First-principles data

| Compound | Symmetry | Case | Method | Remark | Formation energy [eV per atom] | experimental value |
|---|---|---|---|---|---|---|
| HfCrN2 | P3m1 | - | DFT-PBEsol | - | -1.0 | - |
| ordered GeSe$_{0.5}$Te$_{0.5}$ | No. 166 | - | SCAN | doubtful: it includes the strain energy of another functional's geometry | -0.1 | - |
| Sr$_2$SnPbO$_6$ | No. 123 | - | MACE-MPA-0 (machine-learned potential) | - | -2.0 | - |
| ordered Zr$_{0.25}$Ti$_{0.75}$Si$_{0.75}$Ge$_{0.25}$ | No. 6 | - | PET-OMat-S (machine-learned potential) | - | -0.7 | - |
| IrCu$_3$ | No. 166 | - | DFT-PBEsol | doubtful: it includes the strain energy of another functional's geometry | 0.1 | - |
| SrMnO$_3$ | No. 20 | - | LAK | not the ground state; doubtful: it includes the strain energy of another functional's geometry | -2.6 | - |
| LaScB$_4$C$_4$ | No. 83 | - | MS2 | doubtful: it includes the strain energy of another functional's geometry | -0.4 | - |
| BaYCr$_2$O$_6$ | No. 2 | - | PBE+U | - | -2.8 | - |
| Pt$_5$PdGe$_2$Si | No. 6 | - | MACE-MPA-0 (machine-learned potential) | - | -0.5 | - |
| LaSc2LuO6 | R3 | - | DFT-PBEsol | - | -3.6 | - |
| ordered AlP$_{0.25}$As$_{0.5}$Sb$_{0.25}$ | No. 25 | - | MACE-MPA-0 (machine-learned potential) | - | -0.4 | - |
| Ag3CuPd2Sn2 | Amm2 | - | PET-OMat-S (machine-learned potential) | - | -0.2 | - |
| BaY2Zr | P-6m2 | - | PET-OMat-S (machine-learned potential) | - | 0.2 | - |
| YAlB$_2$N$_4$ | No. 156 | - | PET-OMat-S (machine-learned potential) | doubtful: it includes the strain energy of another functional's geometry | -0.2 | - |
| TaNb5CN5 | P3m1 | - | PET-OMAD-S (machine-learned potential) | - | -1.1 | - |
| NiO | Fm-3m | - | DFT (LDA) | not the ground state; doubtful: it includes the strain energy of another functional's geometry | -0.7 | formation enthalpy -58.4 kcal/mol (NaCl type, 298 K) |
| Bi$_2$OSeTe | No. 160 | - | r2SCAN+rVV10 | doubtful: it includes the strain energy of another functional's geometry | -0.5 | - |
| ScInN2 | R-3m | - | SevenNet-0 (machine-learned potential) | - | -0.8 | - |
| LaRu3Si2 | P6/mmm | started as P6/mmm | SevenNet-0 (machine-learned potential) | - | -0.7 | - |
| ordered Sn$_{0.8}$Ge$_{0.2}$S$_{0.6}$Te$_{0.4}$ | No. 8 | - | DFT-PBEsol | - | -0.3 | - |
| NaCl-type AgCl | - | - | PET-MAD-S 1.6 (machine-learned potential) | - | -0.6 | formation enthalpy -127.07 kJ/mol (chlorargyrite, 298.15 K) |
| Al5P3As2 | I-4m2 | - | DFT (LDA) | - | -0.6 | - |
| InGaN2 | P3m1 | - | DFT-PBE | - | -0.1 | - |
| NaLiS2 | P-6m2 | - | DFT-PBE | doubtful: it includes the strain energy of another functional's geometry | -0.9 | - |